First-principles data

| Formula | Symmetry | System | Functional | Remark | Result | observed |
|---|---|---|---|---|---|---|
| CaAlSiN3 | P21 | - | r2SCAN meta-GGA | - | average volume per atom 11.7 Å^3/atom | - |
| D024 TiPt3 | P63/mmc | - | DFT (PBE) | - | magnetic moment 0.00 μ_B/atom | - |
| CaReMnB6 | Imm2 | - | DFT (PBE) | - | K_0 215 GPa | - |
| ZrCs₂Se₃ | Cmcm, No. 63 | - | r2SCAN meta-GGA | - | magnetic moment 0.00 μ_B/atom | - |
| BiTlCs₂F₆ | Fm-3m, No. 225 | - | r2SCAN+rVV10 | - | magnetic moment 0.00 μ_B/atom | - |
| Gd₂Cs₃Cl₉ | P-3m1, No. 164 | - | r2SCAN+rVV10 | the crystal is unstable | hydrolysis energy (forming HCl) -0.23 eV per H₂O | - |
| AuTh₂ | I4/mcm, No. 140 | - | r2SCAN meta-GGA | - | magnetic moment 0.00 μ_B/atom | - |
| LiVN2 | R-3m | - | HSE06 hybrid DFT | - | calculated bandgap energy 0.27 eV | - |
| CoV2S4 | Fd-3m | - | r2SCAN meta-GGA | - | average volume per atom 17.5 Å^3/atom | - |
| NbSnS₂ | P6₃/mmc, No. 194 | - | r2SCAN meta-GGA | - | shear modulus μ 32 GPa; Young's modulus E 85 GPa | - |
| Ir₂VLi | Fm-3m, No. 225 | - | HSE06 hybrid DFT | - | calculated bandgap energy 0.00 eV | - |
| hexagonal trisodium bismuthide | P6₃/mmc, No. 194 | - | r2SCAN meta-GGA | - | ρ_calc 3.76 g/cm^3; E_coh 1.89 eV/atom | density = 3.7 g/cm³ |
| Fe₄Cu₂Tl₄O₉ | P-1, No. 2 | transition: Néel | PBE+U linear response, Monte Carlo | - | antiferromagnetic ordering temperature T_N from linear-response exchange parameters 592 K | - |
| Cs2ZnS2 | Ibam | - | HSE06 hybrid DFT | - | calculated bandgap energy 3.66 eV | - |
| Au₅Ca₆P₇ | P-62m, No. 189 | - | r2SCAN meta-GGA | - | average volume per atom 20.8 Å^3/atom | - |
| Pd₃Ni₉Ti₄ | P-3m1, No. 164 | - | r2SCAN meta-GGA | - | formation energy per atom -0.46 eV/atom | - |
| Be₃Co₇B₈ | P6/mmm, No. 191 | - | r2SCAN meta-GGA | - | maximum on-site magnetic moment 0.80 μB; saturation magnetization 0.00 T; absolute DOS spin polarization at E_F 0.0 %; lowest energy among non-FM spin configurations, referenced to FM -7 meV per magnetic atom | - |
| VPt₃O₈ | P-3m1, No. 164 | - | r2SCAN meta-GGA | - | ρ_calc 8.76 g/cm^3; E_compound − E_competing phases 171 meV per atom; E_coh 4.69 eV/atom; density of states at the Fermi level 0.08 per eV per atom | - |
| Cs2SrCaBr6 | C2/m | - | HSE06 hybrid DFT | - | calculated bandgap energy 5.77 eV | - |
| ZnLiKTe₂ | I-4m2, No. 119 | start: HSE06 | derived from G0W0@HSE06 | - | band gap increase from HSE06 to G0W0 0.68 eV | - |
| Sc2FeAl | Fm-3m | - | r2SCAN meta-GGA | - | maximum on-site magnetic moment 2.75 μB; saturation magnetization 0.00 T; absolute DOS spin polarization at E_F 0.0 %; lowest energy among non-FM spin configurations, referenced to FM -69.3 meV per magnetic atom | - |
| CrLaLi₃N₃ | R-3, No. 148 | - | r2SCAN meta-GGA | - | ρ_calc 4.62 g/cm^3; E_compound − E_competing phases 34 meV per atom; E_coh 4.20 eV/atom | - |
| Tc₂MnBaO₆ | Pmc2₁, No. 26 | - | r2SCAN+U | - | average volume per atom 12.1 Å^3/atom | - |
| wurtzite-stannite Cu2ZnGeS4 | Pmn21 | - | r2SCAN+rVV10 | - | ρ_calc 4.46 g/cm^3; E_compound − E_competing phases 6 meV per atom; E_coh 3.85 eV/atom | density = 4.37 g/cm³ (orthorhombic) |
| zirconium phosphite | P-3m1, No. 164 | - | r2SCAN+rVV10 | - | formation energy per atom -2.33 eV/atom | - |
| ScHS | P-6m2 | - | r2SCAN meta-GGA | - | calculated bandgap energy 1.23 eV | - |
| Ti2B2C | P63/mmc | - | DFT (PBE) | - | ρ_calc 4.66 g/cm^3; E_compound − E_competing phases 9 meV per atom; E_coh 7.15 eV/atom; density of states at the Fermi level 0.11 per eV per atom | - |
| FeTiF8 | Pmn21 | - | r2SCAN+U+rVV10 | - | maximum on-site magnetic moment 3.18 μB; saturation magnetization 0.00 T; lowest energy among non-FM spin configurations, referenced to FM -102 meV per magnetic atom | - |
| MnLi₂F₄ | C2/m, No. 12 | - | r2SCAN+U | - | maximum on-site magnetic moment 4.28 μB; saturation magnetization 0.00 T; lowest energy among non-FM spin configurations, referenced to FM -7 meV per magnetic atom | - |
| Fe₉S₈ | Fm-3m, No. 225 | - | r2SCAN meta-GGA | - | magnetic moment 0.00 μ_B/atom | - |
| magnesium boronitride | R-3c, No. 167 | - | HSE06 hybrid DFT | - | calculated bandgap energy 2.46 eV | - |
| tungsten(IV) chloride | C2, No. 5 | - | r2SCAN+U+rVV10 | - | maximum on-site magnetic moment 1.17 μB; saturation magnetization 0.00 T; lowest energy among non-FM spin configurations, referenced to FM -4 meV per magnetic atom | - |